Simulation summary

crystal, space group, system, method, remark, highest phonon wavenumber at q = 0 (without LO–TO splitting) [cm^-1]
LiAg4F5, I4/m, -, SevenNet-l3i5 (machine-learned potential), without LO-TO splitting, 332
ZnGa2SnN4, I-4, -, DFT-r2SCAN, without LO-TO splitting, 666
Cs2SrF4, I4/mmm, under an applied pressure of 4 GPa, DFT-r2SCAN, without LO-TO splitting, 449
LaAu4Sn, P6/mmm, -, DFT-PBEsol, without LO-TO splitting, 144